HSE06 run on 4H-silicon carbide (space group P6_3mc), carbon–oxygen complex (C_i–O_i), 4H polytype, charge -1, spin 1/2, about Cs symmetry, nucleus: C with 4 Si at 1.83 to 1.94 Å, 3.13 Å from the atom with the most spin, mean of 2 alike finished: isotropic ¹³C hyperfine coupling a = 23.8 MHz, axial ¹³C hyperfine coupling b (A∥ = a + 2b) = 2.38 MHz, net spin on the atom (in its Voronoi cell) = 0.022 electrons, net s spin on the atom (in its PAW sphere) = 0.004 electrons, net p spin on the atom (in its PAW sphere) = 0.012 electrons